Computed values

CuHf2Si4 (Cmcm, #63), r2SCAN-optimized geometry with lattice parameters c < a < b | r2SCAN+SOC | resistivity–mean free path product for transport along a, constant-λ approximation: 17.0 ×10⁻¹⁶ Ω m² | (ρ₀λ)_b, constant mean free path: 55.3 ×10⁻¹⁶ Ω m² | product of bulk resistivity and electron mean free path for current along c, with constant mean free path: 20.8 ×10⁻¹⁶ Ω m² | resistivity times electron mean free path (same λ for all states, from the directional mean of the conductivity): 24.0 ×10⁻¹⁶ Ω m²